Simulation summary

S-adatom defect on free-standing monolayer GeS in the puckered phase
functional: rev-vdW-DF2
remark: not checked against measurements
neutral formation energy referenced to α-S: 0.33 eV
zero-charge formation energy in Ge-rich growth conditions: 0.79 eV
zero-charge formation energy in S-rich growth conditions: 0.33 eV

Ir(NH2)3⁺ → NH2⁺ + Ir(NH2)2 (gas phase)
functional: ωB97M-V//ωB97X-D3(BJ)
remark: not checked against measurements; includes a large, rough spin-orbit shift
E_diss at 0 K: 6.77 eV